Simulation summary

magnesium nickel tungsten oxide MgNiW$_{2}$O$_{8}$ (space group No. 1), 300 K
functional: r2SCAN+U
frequency below which heat is carried (50%): 58 cm-1
frequency below which heat is carried (90%): 167 cm-1